DFT results

- ZnAl2GeO6 [P-6m2]: PBEsol ΔHf -2.1 eV atom⁻¹
- ordered In0.75Al0.25P [Pmmm]: PBEsol ΔHf 0.1 eV atom⁻¹
- RuCoAl2 intermetallic [I4mm]: PBEsol ΔHf -0.6 eV atom⁻¹
- lanthanum nickel germanide LaNi2Ge2 [I4/mmm]: PBE ΔHf -0.7 eV atom⁻¹
- magnesium tantalum sulfide Mg4Ta2S9 [P-3c1]: MACE-MPA-0 (machine-learned potential) ΔHf -1.1 eV atom⁻¹
- Pb2BiPS6 [C2/m]: r2SCAN+rVV10 (remark: doubtful: it includes the strain energy of another functional's geometry) ΔHf -0.3 eV atom⁻¹
- LuIn2AlO6 [R3]: PBEsol (remark: doubtful) ΔHf -2.4 eV atom⁻¹
- ordered Hf0.5Ti0.5Si2 [Amm2]: PET-OMAD-S (machine-learned potential) ΔHf -0.7 eV atom⁻¹
- Pt6Li6Zn2SnGe [Fmm2]: PBE (remark: doubtful: it includes the strain energy of another functional's geometry) ΔHf -0.4 eV atom⁻¹
- Sn2GePb [Pm]: rev-vdW-DF2 ΔHf 0.2 eV atom⁻¹
- gallium selenide GaSe [F-43m]: r²SCAN (remark: doubtful: it includes the strain energy of another functional's geometry) ΔHf -0.2 eV atom⁻¹; vs expt.: GaSe (phase not stated): formation enthalpy = -161.2 kJ/mol
- PtCoOSe [R3m]: r²SCAN (remark: doubtful: it includes the strain energy of another functional's geometry) ΔHf -0.4 eV atom⁻¹
- yttrium aluminum nitride Y2Al3N5 [I4/mmm]: PBE ΔHf -1.2 eV atom⁻¹
- tantalum vanadium oxide Ta3VO10 [Pm]: LDA ΔHf -3.0 eV atom⁻¹
- hafnium iron carbide HfFe2C [Fm-3m]: PBEsol ΔHf 0.7 eV atom⁻¹
- SnSTe [P-6m2]: PET-OMat-S (machine-learned potential) (remark: doubtful: it includes the strain energy of another functional's geometry) ΔHf 0.0 eV atom⁻¹
- Pb7S2Se5 [C2/m]: PBEsol ΔHf -0.5 eV atom⁻¹
- lead bismuth tantalum oxide Pb2BiTaO6 [R-3]: PBEsol ΔHf -1.8 eV atom⁻¹
- rhenium nickel silicide ReNi2Si [Fm-3m]: PBEsol ΔHf 0.1 eV atom⁻¹
- Janus SnSSe: MACE-MPA-0+D3(BJ) (machine-learned potential) ΔHf -0.5 eV atom⁻¹
- epsilon-NbN [P63/mmc]: PBE (remark: doubtful: it includes the strain energy of another functional's geometry) ΔHf -1.0 eV atom⁻¹; vs expt.: NbN (phase not stated): formation enthalpy = -56.2 kcal/mol (298 K)
- Nb2RuFe intermetallic [P4/mmm]: RPBE (remark: doubtful: it includes the strain energy of another functional's geometry) ΔHf -0.1 eV atom⁻¹
- Co2NiSi6 [Cmmm]: PBEsol ΔHf -0.5 eV atom⁻¹
- Li2ScSbS4 [C2/m]: LDA (remark: doubtful: it includes the strain energy of another functional's geometry) ΔHf -1.3 eV atom⁻¹